First-principles data

DFT-HSE06 run on InMo6S8 [R-3], r2SCAN structure finished: ballistic conductance per area (across the (0001) plane) = 0.214 ×10¹⁵ S/m², ballistic conductance per area (across the (10-10) plane) = 0.140 ×10¹⁵ S/m², ballistic conductance per area (across the (11-20) plane) = 0.138 ×10¹⁵ S/m², ballistic conductance per area (across the (10-11) plane) = 0.173 ×10¹⁵ S/m²
DFT (LDA) run on wurtzite AlN carrying Zn on the cation sublattice at 2.08% site occupancy and O on the anion sublattice at 2.08% site occupancy, cell and ions relaxed to zero stress, single Al47ZnN47O SQS cell (remark: not checked against measurements) finished: lattice constant a = 3.090 Å, lattice constant c = 4.949 Å
B3LYP-D4/C-PCM with 12 explicit outer waters run on [Hg(SO4)(H2O)5] dissolved in water, octahedral, singlet, ligand bound by 1 sulfuryl O; ligand, in any protonation state: sulfate finished: mean bond length from Hg to the ligand's sulfuryl O = 2.249 Å, mean bond length from Hg to water = 2.473 Å, number of hydrogen bonds donated to the outer waters = 9, number of hydrogen bonds accepted from the outer waters = 9
ωB97X-D3(BJ) run on the reactant complex of the gas-phase ligand exchange AlH(CH3)2 + SiH3N(CH3)2 → AlH(N(CH3)2)(CH3) + SiH3CH3, singlet finished: Si-C distance (bond that the reaction forms) = 3.86 Å, Si-C Mayer bond order (bond that the reaction forms) = 0.00
r²SCAN+rVV10 run on a-Al2O3 with a surface OH coverage of 7.2 per nm², reaction PH2(tBu) → PH(tBu)* + H* (PH2(tBu) = (tert-butyl)phosphine), A = 1.11 nm² per cell (remark: one patch of a glass that a learned potential made; the slab has a lower form) finished: length of the new P-O bond in the product = 1.76 Å, length of the new H-Al bond in the product = 1.58 Å
r²SCAN with half a core hole run on amorphous In-Ga-Zn-O (In:Ga:Zn = 2:1:1), O atom (neighbours In at 2.02 Å (which has 5 O), In at 2.14 Å (6 O), In at 2.14 Å (6 O)), defect-free quenched configuration #2, spectral broadening 1 eV, measured ZnO peak used as the energy calibration standard (remark: such values missed their lab check; a learned potential made the glass) finished: peak energy of the O K-edge absorption (5th of 5 peaks) = 544.8 eV
ωB97M-V//ωB97X-D3(BJ) run on gas-phase dissociative ionization e⁻ + SnMe(CF3) → Sn(CF3)⁺ + CH3 + 2 e⁻ (remark: not checked against measurements) finished: thermochemical threshold energy at 0 K = 10.12 eV
ωB97M-V/SMD//B3LYP-D4 run on second transition state in the aqueous cleavage of the Si-O bond of Si(OH)3-OAl(OH)2(H2O) (a cluster model of a silicate of Al) by HF, 3 further explicit waters, etchant at 1 mol/L, associative path; at this point: 2 H transfers finished: Si-O Wiberg bond order (bond to the leaving group) = 0.74, intrinsic atomic orbital charge on the central Si = 1.90 e, intrinsic atomic orbital charge on the leaving O = -1.08 e
r²SCAN+rVV10 run on Al,Sc-codoped polar orthorhombic (Pca2_1) ZrO2 with Al on 3.12% and Sc on 3.12% of the cation sites and compensating vacancies on 1.56% of the O sites, stress-free, one Zr30AlScO63 SQS, monodomain, 1 = long axis, 3 = polarization direction with fluorite as the nonpolar reference (remark: not checked against measurements) finished: elastic constant C11 = 333 GPa, elastic constant C22 = 378 GPa, elastic constant C33 = 375 GPa, elastic constant C23 = 124 GPa, elastic constant C13 = 97 GPa, elastic constant C12 = 133 GPa
PBEsol + Boltzmann transport with a constant mean free path run on tetragonal Pd5CdAs [P4/mmm, tetragonal], cell and coordinates from the r²SCAN meta-GGA (remark: the same calculation in r2SCAN missed its lab check; a component's sign depends on the scattering that is assumed) finished: ordinary weak-field Hall coefficient at 295 K (negative if electron-like) (field along a) = 3.37 ×10⁻¹⁰ m³/C, ordinary weak-field Hall coefficient at 295 K (negative if electron-like) (field along c) = 0.184 ×10⁻¹⁰ m³/C, ordinary weak-field Hall coefficient at 295 K (negative if electron-like) (averaged over directions) = 2.31 ×10⁻¹⁰ m³/C
r²SCAN+rVV10 run on SiH2(NEt2)2 adsorbed on bare Mo(110), molecular adsorption, coverage 0.65 nm⁻² (remark: at best metastable, as a reacted form is lower in r2SCAN+rVV10) finished: net Bader charge on the adsorbate = -0.61 e, work function change on adsorption = -1.16 eV
HSE06-D3(BJ)//r²SCAN+rVV10 with a ωB97M-V cluster correction run on H-terminated Si(110) (one H per surface Si atom), etch step (*Si)(*SiH)2SiH + HCl(g) → (*Si)(*SiH)2SiCl + H2(g) (HCl replacing H), simulation cell of 1.25 nm² (remark: not checked against measurements) finished: adsorption energy before reaction (negative if bound) = -0.12 eV, reaction energy (from the separated reactants to the separated products) = -0.81 eV, reaction energy (from the separated reactants to the adsorbed products, before desorption) = -0.11 eV
r²SCAN+rVV10 run on amorphous SiO2 with 4.1 OH per nm², reaction O-[C4H12NSi]* + WCl5 → O-WCl4* + [C4H12NSi]Cl at a full inhibitor layer of bis(dimethylamino)dimethylsilane (bound by SiMe2(NMe2)2 + H* → SiC4H12N* + C2H7N; 2.1 per nm²), 1.45 nm² cell (remark: one patch of a glass that a learned potential made; the slab has a lower form) finished: Bader charge of the reacting O atom at the transition state = -1.57 e, Bader charge of the reacting Si atom at the transition state = 2.98 e, Bader charge of the reacting W atom at the transition state = 2.32 e, Bader charge of the reacting Cl atom at the transition state = -0.59 e
HISS run on O-vacancy defect near the interface of an amorphous HfO2 film on amorphous InGaZnO4, site in the amorphous HfO2 film, 4.3 Å off interface 1, CN = 3 (Hf), electron chemical potential at the a-InGaZnO4 VBM, with respect to O2 molecules (remark: one site in one model; a nearby site is lower; a lower state of another sort isn't counted; includes a wider rearrangement of the stack; a lower structure may be missing; not checked against measurements) finished: formation energy (charge +2) = -3.23 eV
DFT-r2SCAN run on wurtzite AlN alloyed with Mg and Zr at 8.33% and 8.33% of the cation sites, respectively, film orientation (0001), -2% biaxial strain, Al40Mg4Zr4N48 simulation cell, one quasi-random structure (remark: the same calculation in HSE06 missed its lab check) finished: calculated band gap (counting any defect levels) = 3.02 eV
scalar-relativistic r²SCAN run on W–W pair (neutral atoms, isolated), state: lowest found, ratio: interaction energy / unscreened nuclear repulsion energy (remark: not checked against measurements; lacks spin-orbit coupling, which matters here) finished: screening function (1.8 Å apart) = -3.82e-05, screening function (2 Å apart) = -8.9e-05